Simulation summary

MACE-MPA-0 (machine-learned potential) predicts that NaLiAg2HfS4 in P-42m, No. 111 has a shear modulus (Hill average) of 15.49 GPa, a Young's modulus (Hill average) of 39.43 GPa, a highest zone-centre vibration of the computed cell of 382.4 cm⁻¹, an energy of mixing from NaAg3HfS4 and NaLi3HfS4 in the P-43m structure of -5.932 meV/atom, a Poisson's ratio (Hill average) of 0.272 and a longitudinal speed of sound in a polycrystal of 3.527 km/s.

PET-OMAD-S (machine-learned potential) predicts that Y2Sc2CSb2 in I4/mmm, No. 139 has a shear modulus (Hill average) of 43.59 GPa, a Young's modulus (Hill average) of 109.9 GPa, an elastic constant C11 of 156.8 GPa, an elastic constant C12 of 40.98 GPa, an elastic constant C13 of 31.55 GPa and an elastic constant C33 of 165.9 GPa.

PET-OMat-S (machine-learned potential) gives MgNb2Rh3 in P4/mmm, No. 123 a shear modulus (Hill average) of 58.82 GPa, a Young's modulus (Hill average) of 157.0 GPa, an elastic constant C11 of 229.6 GPa, an elastic constant C12 of 113.9 GPa, an elastic constant C13 of 129.8 GPa and an elastic constant C33 of 217.2 GPa.

PET-OMAD-S (machine-learned potential) gives ScLiZnAl in F-43m, No. 216 a shear modulus (Hill average) of 42.90 GPa, a Young's modulus (Hill average) of 106.4 GPa, an elastic constant C11 of 103.6 GPa, an elastic constant C12 of 50.46 GPa, an elastic constant C44 of 59.15 GPa and a Poisson's ratio (Hill average) of 0.240.

PET-OMAD-S (machine-learned potential) gives Ag2ZnSiS2Te2 in Fmm2, No. 42 a shear modulus (Hill average) of 13.50 GPa, a Young's modulus (Hill average) of 37.47 GPa, a Poisson's ratio (Hill average) of 0.388, a longitudinal speed of sound in a polycrystal of 3.719 km/s, a transverse speed of sound in a polycrystal of 1.590 km/s and an elastic Debye temperature of 184.4 K.

PBEsol predicts that ZnCd2O3 in Cmc2_1, No. 36 has a shear modulus (Hill average) of 22.40 GPa, a Young's modulus (Hill average) of 63.14 GPa, a highest zone-centre vibration of the computed cell of 512.4 cm⁻¹, an energy of mixing from ZnO and CdO in the P63mc structure of 0.145 meV/atom, a Poisson's ratio (Hill average) of 0.410 and a longitudinal speed of sound in a polycrystal of 4.754 km/s.

PET-OMat-S+D3(BJ) (machine-learned potential) gives InAl7As5Sb3 in R3m, No. 160 a shear modulus (Hill average) of 31.38 GPa, a Young's modulus (Hill average) of 80.39 GPa, an elastic constant C11 of 107.6 GPa, an elastic constant C12 of 38.84 GPa, an elastic constant C13 of 34.22 GPa and an elastic constant C33 of 120.5 GPa.

r2SCAN predicts that Pt2SeS in Fmmm has a shear modulus (Hill average) of 29.23 GPa, a Young's modulus (Hill average) of 81.56 GPa, a highest zone-centre vibration of the computed cell of 397.4 cm⁻¹, a Poisson's ratio (Hill average) of 0.395, a longitudinal speed of sound in a polycrystal of 4.043 km/s and a transverse speed of sound in a polycrystal of 1.682 km/s.

PET-OMat-S (machine-learned potential) predicts that AuAg2Sn in I-4m2, No. 119 has a shear modulus (Hill average) of 14.57 GPa, a Young's modulus (Hill average) of 41.14 GPa, an elastic constant C11 of 96.13 GPa, an elastic constant C12 of 57.53 GPa, an elastic constant C13 of 74.12 GPa and an elastic constant C33 of 100.6 GPa.

PET-MAD-S 1.6 (machine-learned potential) gives ZnTl2Se4 in I-42m, No. 121 a shear modulus (Hill average) of 16.73 GPa, a Young's modulus (Hill average) of 42.65 GPa, an elastic constant C11 of 45.58 GPa, an elastic constant C12 of 23.54 GPa, an elastic constant C13 of 25.81 GPa and an elastic constant C33 of 42.48 GPa.

PET-MAD-S 1.6 (machine-learned potential) gives Ag2CdGeTe4 in I-4, No. 82 a shear modulus (Hill average) of 12.78 GPa, a Young's modulus (Hill average) of 34.86 GPa, an elastic constant C11 of 53.26 GPa, an elastic constant C12 of 38.15 GPa, an elastic constant C13 of 37.50 GPa and an elastic constant C33 of 50.48 GPa.

Stillinger-Weber (force field) gives Hg4SeTe3 in Pm, No. 6 a shear modulus (Hill average) of 15.25 GPa, a Young's modulus (Hill average) of 41.05 GPa, a Poisson's ratio (Hill average) of 0.346, a longitudinal speed of sound in a polycrystal of 2.820 km/s, a transverse speed of sound in a polycrystal of 1.369 km/s and an elastic Debye temperature of 143.9 K.